Crystal & Symmetry & Case & measured & Theory & Remark & Result \\
\hline
YNbSi$_4$ & No. 38 & neutral vacant niobium site (VNb), 30-atom cell & - & PBE & - & electronic density of states near the Fermi level (within about 0.4 eV) 0.320 states/eV per atom \\
Sc2CSe & R3m & (11-20) surface, 5.7 Å film & - & PBE & - & E$_{surf}$ 0.8 J m-2 \\
Ga3AsSb2 & P3m1 & (11-20) surface, 4.3 Å film & - & PBEsol & - & calculated E$_g$ 1.2 eV \\
YInGa$_2$Al$_2$N$_6$ & No. 8 & - & - & SevenNet-0 (machine-learned potential) & - & heat of formation -0.8 eV atom⁻¹ \\
Cu2Al3 & P-3m1 & Hg substituting for Al (11-fold site), under +1.6% of biaxial strain in the (0001) plane, 1 in 27 & - & PBE & - & electronic density of states near the Fermi level (within about 0.4 eV) 0.290 states/eV per atom \\
TaNbN$_2$ & No. 36 & - & - & PBEsol & without LO-TO splitting & highest Γ-point phonon frequency 584 cm⁻¹ \\
NbWS2Se2 & P-6m2 & neutral W vacancy, 24-atom cell, from the pure elements & - & PBE+D3(BJ) & - & E$_f$ 4.7 eV \\
TiO$_2$ & No. 62 & (010) surface, 7.5 Å film & TiO2 (rutile, P42/mnm): mean surface energy = 2.2 J/m² (anhydrous surface) & Buckingham (force field) & doubtful & E$_{surf}$ 0.9 J m-2 \\
MgAl & - & (11$\bar{2}$0)-oriented film, about 9 Å thick ({110} on the underlying cubic axes), with Pb for the outermost Mg & - & PBE & - & work function Φ 3.8 eV \\
Hg$_2$SeTe & No. 156 & zinc incorporated on the mercury sublattice (ZnHg) (next to 1 Se and 3 Te), 1 in 18 & - & LDA & doubtful: it includes the strain energy of another functional's geometry & energy of substitution -0.7 eV \\
Sr$_6$AlInN$_6$ & No. 174 & - & - & PBE+D3(BJ) & doubtful & hole conductivity effective mass (directional harmonic mean) 1.593 m₀ \\
Hf$_2$Ti$_7$ & No. 38 & - & - & PBE & - & calculated E$_g$ 0.0 eV \\
Hg$_2$Zn$_3$S$_5$ & No. 8 & neutral vacant sulfur site (VS) (site 4 of 5), 30-atom cell, from the pure elements & - & PBEsol & - & E$_f$ 2.2 eV \\
In$_2$SeS & No. 156 & nanosheet, 2 layers & - & revPBE+D3(BJ) & - & VBM depth below vacuum 5.5 eV \\
15R-SiC & R3m & neutral Si-on-C antisite (site 3 of 5), 40-atom cell, Si-rich & - & PBE & doubtful: it includes the strain energy of another functional's geometry & E$_f$ 4.7 eV \\
CuBr$_2$ & No. 12 & nanosheet, 3 layers & - & PBE+D3(BJ) & - & nearest-neighbor distance averaged over all atoms 2.415 Å; separation of the outermost nuclei along the surface normal 14.77 Å; average layer-to-layer distance 5.902 Å \\
CoNiSi4 & Pmmn & Ru substituting for Co, 1 in 4 & - & PBE & - & electronic density of states near the Fermi level (within about 0.4 eV) 0.239 states/eV per atom \\
RhIrO$_4$ & No. 65 & (010) surface, 9.7 Å film & - & PBE & - & nearest-neighbor distance averaged over all atoms 1.969 Å; distance between the top and bottom atomic planes of the slab 8.912 Å; smallest interatomic separation 1.951 Å \\
cubic CsMnF$_3$ & No. 221 & copper incorporated on the manganese sublattice (CuMn), 1 in 6 & - & PBEsol & - & calculated largest gap near E$_F$ 0.873 eV; calculated gap between the highest occupied and lowest unoccupied levels 0.225 eV \\
LuNbSe$_6$ & No. 6 & nanosheet, 1 layer & - & vdW-DF-C09 & doubtful & work function Φ 5.6 eV \\
BN & - & silicon incorporated on the boron sublattice (SiB) in a sheet, 1 in 16 & - & HSE06@PBE & doubtful & calculated largest gap near E$_F$ 2.692 eV \\
B2 CoFe & No. 221 & (110) surface, 10.0 Å film & - & WC & - & work function Φ 4.7 eV \\
Cd3ZnSeSTe2 & Cm & - & - & PET-MAD-S 1.6 (machine-learned potential) & - & bulk elastic modulus 47 GPa \\
SnO2 & P3121 & - & SnO2 (phase not stated): band gap = 3.5 eV (before swift heavy ion irradiation) & PBE0@PBE & - & calculated E$_g$ 4.0 eV \\